First-principles data

A Li-for-Hf substitution in monoclinic hafnium oxide (P2$_{1}$/c, #14) was studied in HSE06, where its nearest-neighbour Li–O distance, charge state +1 equals 1.90 Å, its off-center distance of the Li dopant, charge state +1 equals 0.80 Å, its nearest-neighbour Li–O distance, charge state 0 equals 1.90 Å, its off-center distance of the Li dopant, charge state 0 equals 0.55 Å, its nearest-neighbour Li–O distance, charge state -1 equals 1.92 Å and its off-center distance of the Li dopant, charge state -1 equals 0.35 Å.
Within ωB97M-V/C-PCM//B3LYP-D4, the reaction in which H$_{2}$O$_{2}$ oxidizes the Si-Si bond of the silicon model cluster Si(SiH$_{3}$)(OH)$_{2}$-SiH$_{3}$ in water (3 further explicit waters, etchant at 1 mol/L, multistep oxidation) (remark: this method missed its lab check) is found to have a Δ‡G at 25 °C (greatest increase from the reactants or any preceding local minimum) of 88.0 kJ/mol and a log10 of the Eyring rate constant per bond (s⁻¹) at 25 °C and 1 M etchant of -2.6.
the aqueous ligand substitution [VO(OH)$_{3}$] + C$_{6}$H$_{6}$O$_{2}$ → [VO(C$_{6}$H$_{5}$O$_{2}$)(OH)$_{2}$] + H$_{2}$O (ligand, in any protonation state: catecholate) was studied in r²SCAN-D4/SMD//B3LYP-D4 with 12 explicit outer waters (remark: not checked against measurements, and ωB97M-V/SMD's mean absolute error on binding constants is 1.8 log units), where its log_10 K (25 °C) equals 0.3.
Ca1 Rh1 Sn2 (Cmcm, #63) (r2SCAN structure, axes a < c < b) was studied in PBEsol, where its specific Sharvin conductance, (001) plane equals 0.392 ×10¹⁵ S/m², its specific Sharvin conductance, (100) plane equals 0.463 ×10¹⁵ S/m², its specific Sharvin conductance, (010) plane equals 0.326 ×10¹⁵ S/m², its specific Sharvin conductance, (110) plane equals 0.453 ×10¹⁵ S/m², its specific Sharvin conductance, (101) plane equals 0.454 ×10¹⁵ S/m² and its specific Sharvin conductance, (011) plane equals 0.394 ×10¹⁵ S/m².
Within PBE0-D3(BJ)/SMD//B3LYP-D4 with no outer waters, the aqueous conversion of [MoCl3(OH)2(H2O)]⁻ (octahedral, triplet) to [MoOCl3(H2O)2]⁻ (octahedral, singlet) (balanced by liquid water) (remark: not checked against measurements) is found to have a ΔG⦵ at 25 °C of 28.1 kJ/mol.
interstitial H near the a-SiO$_{2}$/a-InGaZnO$_{4}$ interface (1.9 Å into the amorphous InGaZnO4 from interface 2, bonded to 1 O at charge +1, bonded to 1 Zn at charge -1, Fermi level at the VBM of amorphous InGaZnO4, against H2 molecules) was studied in r2SCAN (remark: one site in one model; the H stays a proton, with its electrons on the stack's own atoms; not checked against measurements), where its formation energy for a defect charge of 0 equals 0.91 eV.
Within r²SCAN+rVV10, a pseudomorphic W film on Pt(111) is found to have a lower principal lattice-mismatch strain referenced to the film material's bcc (110) plane (positive in tension) of -12.2 %, an ε$_{max}$, principal misfit strain referenced to the film's own bcc (110) (tensile positive) of 7.5 % and a lattice mismatch strain of the film against fcc (111) at the same volume per atom (positive if the film is stretched) of -1.4 %.
Within RPBE//r²SCAN+rVV10, the reaction Si-H* + SiH(NMe2)3 → Si-SiH(NMe2)2* + HNMe2 (ligand exchange on a hydrogen-ended surface) on Si$_{0.5}$Ge$_{0.5}$(100)-(2×1) slab whose dimer atoms each carry one H (1.22 nm² cell) (remark: not checked against measurements; one random arrangement of the alloy) is found to have an E$_{ads}$ of the unreacted molecule (negative = bound) of 0.42 eV, an energy of the separated products relative to the separated reactants of 0.69 eV and a ΔE$_{rxn}$ from the separated reactants to the adsorbed products, prior to desorption of 1.50 eV.
Within transition-state theory on rev-vdW-DF2//r²SCAN+rVV10, tris(dimethylamino)(methyl)silane adsorbed on pristine Mo(110) (1.12 nm² cell) (remark: this method missed its lab check on desorption) is found to have an activation energy for molecular desorption from the Arrhenius equation at 250 °C of 1.39 eV, a log10 of the molecular desorption rate constant in s⁻¹ at 150 °C of 5.2, a log10 of the molecular desorption rate constant in s⁻¹ at 250 °C of 8.3, a log10 of the molecular desorption rate constant in s⁻¹ at 350 °C of 10.5 and a log10 of the molecular desorption rate constant in s⁻¹ at 450 °C of 12.0.
Within CCSD(T)//ωB97X-D3(BJ), the gas-phase ion-pair formation e⁻ + SiH(OEt) → Si(OEt)⁺ + H⁻ + e⁻ (remark: not checked against measurements) is found to have a thermodynamic threshold energy at 0 K of 8.55 eV.
Within r2SCAN, a Zn atom (neighbours O at 1.84, 1.86 and 2.16 Å; nearest metal Ga at 2.82 Å; 2.75 Å from the defect) at an O vacancy (charge +2; the missing O was bonded to 2 In and 2 Zn; nearest metals In at 2.0 Å, In at 2.2 Å, Zn at 2.7 Å, Zn at 3.2 Å and Zn at 3.7 Å) in amorphous phase of In-Ga-Zn-O with 1:3:2 cation stoichiometry (remark: not checked against measurements; a learned potential made the glass; without the cell's charged background, about 0.2 eV higher per unit of positive charge; with the core hole its sign may differ) is found to have an initial-state Zn 1s binding energy relative to the average for zinc in the defect-free film of 1.39 eV and a defect-induced initial-state shift in the Zn 1s binding energy of the same atom of 1.05 eV.
Within HISS, Cl on O's site in amorphous Ga-Zn oxide (Ga:Zn = 1:1) (at an O site originally bonded to Ga at 1.92 Å, Ga at 1.96 Å, Zn at 2.00 Å, Zn at 2.21 Å, Fermi level at the conduction band minimum, against ½Cl2 and ½O2) (remark: a learned potential made the glass; not checked against measurements; one site in one model; the ion has left its site, so it's more like an interstitial near a neutral vacancy; includes a lasting rearrangement of the glass) is found to have an energy of formation for charge state -1 of 2.16 eV.